First-principles data

an O vacancy near the SiO2/4H-SiC interface on the polar basal-plane faces (a-SiO2/4H-SiC(000-1) C-face, interface 2, 5.3 Å into the a-SiO2, site bonded to 2 Si) was studied in HSE06 (remark: one site in one model; shallow levels aren't counted), where its thermodynamically stable charge state with EF at the 4H-SiC valence band maximum equals 2 e and its stable charge q for a Fermi energy at the 4H-SiC conduction-band edge equals 0.00 e.